DFT results

When TaRhSn [F-43m] (temperature: 900, doping: 20) is calculated with r2SCAN meta-GGA, the complexity factor with 10²⁰ electrons per cm³ at 900 K is 2.2, the ratio of the best axis's peak power factor with electrons at 900 K to the worst axis's at that doping is 1.0, the complexity factor with 10²⁰ holes per cm³ at 900 K is 8.1 and the ratio of the best axis's peak power factor with holes at 900 K to the worst axis's at that doping is 1.0.